amorphous In-Zn mixed oxide with a molar In-to-Zn ratio of 1:5, Zn atom (bonded to 4 O at 1.91 to 2.09 Å), defect-free, quenched sample 6 | HSE06 on r2SCAN geometries (remark: such values missed their lab check; a learned potential made the glass) | C_Q(⁶⁷Zn) 36.5 MHz
perovskite CaTiO3 with 1 In for Ti and 1 interstitial H in 8 formula units, lowest arrangement found, stress-free, space group P1 | r2SCAN+rVV10 (remark: not checked against measurements) | average distance from Ca to its bonded neighbors 2.450 Å | shortest nearest-neighbour bond length at Ca sites 2.271 Å | effective co-ordination number of calcium 7.3 | maximum atomic displacement of Ca relative to its ideal position 0.40 Å | average distance from Ti to its bonded neighbors 1.943 Å | shortest nearest-neighbour bond length at Ti sites 1.833 Å
monoclinic HfO$_2$ (space group P2$_1$/c, #14), defect pair of a Ta dopant on a Hf site and a Sn dopant on a Hf site, net spin 0 μB at charge +1 and 1 μB at charge 0, in a metastable form at charge 0 | HSE (remark: one charge is never the lowest (negative U); such barriers missed their lab check, and real ones can be far lower) | ΔE$_b$ for e⁻ capture (Marcus), initial charge state +1 0.02 eV
HfO$_2$/SiO$_2$ (IL)/Si(001), Hf atom (bonded to 5 O at 1.98 to 2.25 Å; 2.0 Å from the defect's centre; 2.7 Å into the amorphous HfO2 from the SiO2/HfO2 interface nearest the channel's upper face) at an O vacancy (charge 0; 3.5 Å into the amorphous HfO2 from the SiO2/HfO2 interface nearest the channel's upper face) in a stack | HSE06 ΔSCF (remark: atoms' shifts narrowly missed their lab check; one small model of the interface; a final state kept from drawing electrons into an empty level; the frozen core made Hf's shifts 21% too large in test molecules) | Hf 4f binding energy shift relative to the average inside the defect-free amorphous HfO$_2$ -1.13 eV
Si2N2O (space group Cmc21), Al on Si's site next to O on N's site, charge +1, spin 1/2, about C1 symmetry, nucleus: N with 2 Si at 1.70 to 1.71 Å and 1 Al at 1.78 Å, 2.87 Å from the atom with the most spin | r2SCAN on HSE06 geometries (remark: in a test radical the isotropic part was over 25% off the all-electron value) | isotropic hyperfine parameter A$_{iso}$ of ¹⁴N 7.65 MHz | dipolar hyperfine coupling T of ¹⁴N (A∥ = A$_{iso}$ + 2T) 3.94 MHz
added fluorine atom in amorphous W$_{36}$Si$_{14}$N$_{50}$, in one cell, at the highest saddle of the easiest endless path, with nearby atoms W 2.11, N 2.20, N 2.25, W 2.29, N 2.30, W 2.48 Å away | r²SCAN (remark: a learned potential made the glass) | lowest (imaginary) vibrational frequency of F in the frozen host, of three modes 178 1/cm | frequency of the second-lowest of the three fluorine vibrational modes with the host held fixed 423 1/cm | highest of the three normal-mode frequencies of fluorine in a rigid host 475 1/cm
substrate-free Hf$_{0.5}$Zr$_{0.5}$O$_2$ film with a thickness of 8 cation layers, cut parallel to the (001) plane of the polar Pca21 crystal, polar axis c, Hf and Zr in alternate planes, bare, faces named by its polarization as cut | r2SCAN on r2SCAN+rVV10 geometries (remark: not checked against measurements; the film left that phase as it relaxed, and what it became depends on the search) | slab energy in excess of the bulk crystal divided by the total area of both surfaces 1.463 J m-2 | energy above the bulk monoclinic (P21/c) polymorph 357.2 meV per cation | electron potential energy in vacuum outside the positive polar surface minus that outside the negative one 0.00 eV
amorphous In-Zn mixed oxide with a molar In-to-Zn ratio of 1:2, O atom (bonded to 1 In and 3 Zn; 3.05 Å from the defect) at two interstitial H from a split H2 (charge 0; as one H on metal and a hydroxyl; the metals nearest to either H are Zn at 1.6 Å, Zn at 2.4 Å, Zn at 2.4 Å, Zn at 2.5 Å and In at 2.6 Å) | r²SCAN (remark: not checked against measurements; a learned potential made the glass; with the core hole its sign may differ) | initial-state O 1s binding energy relative to the average for oxygen in the defect-free film -0.09 eV | initial-state oxygen 1s core-electron binding energy minus that of the same atom without the defect -0.14 eV
a shorted capacitor of polar (Pca21) Hf0.5Zr0.5O2 (001) between Mo(110) electrodes, 8 cation planes thick, ordered alloy, bcc Mo strained to fit the film, single domain, polarization counted from cubic fluorite, with Si in place of all the outermost cations at its top interface, polarized away from the top interface | TASK on r2SCAN+rVV10 geometries (remark: the same calculation in HSE06 missed its lab check) | φ$_{Bn}$ at the interface where P points from the electrode into the film 1.95 eV
HF-induced Ge-H bond rupture in the GeH(SiH$_3$)$_2$-H cluster of SiGe, with H$_3$O⁺, in water, 3 further explicit waters, etchant at 1 mol/L, its parts already together, direct path with no adduct | PBE0-D3(BJ)/SMD//B3LYP-D4 (remark: this method missed its lab check; the change with temperature is unreliable; ωB97M-V's barriers for Ge and SiGe are far above those from measured etch rates) | log10 of the reaction rate per bond in 1/s from the Eyring equation at 80 °C with the preassociated etchant complex at 1 M -8.5
SiH$_2$(SiH$_3$)-H + H$_2$SO$_5$ reaction (aqueous Si-H oxidation, cluster model of Si), 3 further explicit waters, etchant at 1 mol/L, its parts already together, one-step oxidation | r2SCAN-D4/SMD//B3LYP-D4 (remark: this method missed its lab check) | Gibbs free energy of the reactant complex relative to the separated reactants at 25 °C 32.0 kJ/mol | ΔG$_{TS}$ relative to separated reactants, Si-O formation, H-O formation, Si-H scission, O-O scission and H transfer, 25 °C 77.5 kJ/mol | relative free energy of the product complex (PC) at 25 °C, with the sum of the isolated reactants set to zero -393.3 kJ/mol
AlN (aluminum nitride), Pt dopant on an Al site, net spin 2 μB at charge +1 and 3 μB at charge 0 | HISS (remark: such values missed their lab check) | classical (Franck-Condon) emission energy for radiative electron capture at charge +1 3.75 eV | E$_{opt}$ (vertical), electron photoionization to the conduction band from charge 0 5.51 eV | vertical emission energy for radiative hole capture at charge state 0 1.11 eV | E$_{abs}$ for hole photoemission to the valence band from q = +1 (vertical) 2.87 eV